DFT results

compound, space group, system, method, remark, result, observed
Sn3SeTe2, I4/mmm, +0.5% uniaxial strain along [001], LDA, -, theoretical E_gap 0.00 eV, -
zirconium monosilicide, #65, -, r2SCAN, -, density 5.417 g/cm³; mean distance to the closest neighbouring atom 2.729 Å; lattice constant a 3.920 Å; cell length b 4.914 Å; lattice constant c 3.797 Å; average distance from the Zr site to its 12 nearest neighbors 2.992 Å, ZrSi (Pnma): density = 5.6 g/cm³
SnTeS₄, #2, under biaxial strain of +1% in the (100) plane, HSE06+D3(BJ), -, theoretical minimum direct band gap 1.544 eV, -
Nb₂MoSe₃Te₃, #156, -, SevenNet-l3i5 (machine-learned potential), doubtful: it includes the strain energy of another functional's geometry, ΔH_f -0.54 eV/atom, -
InSc₆YN₈, #12, -, PBEsol, -, V/N 11.8 Å³/atom, -
V2Mn, I4/mmm, -, MACE-MPA-0 (machine-learned potential), without LO-TO splitting, maximum zone-center phonon frequency (no LO-TO splitting) 322 cm-1, -
InCoSc₂, #123, -, PBEsol, without LO-TO splitting, maximum zone-center phonon frequency (no LO-TO splitting) 258 cm-1, -
Cu₅Pt₄Co₃, #156, -, EAM (force field), -, minimum optical phonon frequency ω_min at the Γ point (imaginary modes negative) 20.02 cm-1, -